DFT results

[DD-PBE0 on HSE06 geometries] rutile SnO2, Co_{Sn} center, charge -1, spin 2, about D2h symmetry, nucleus: Co with 6 O at 2.01 to 2.04 Å, part of the defect and with the most spin (remark: not checked against measurements): ⁵⁹Co nuclear quadrupole coupling constant = 220 MHz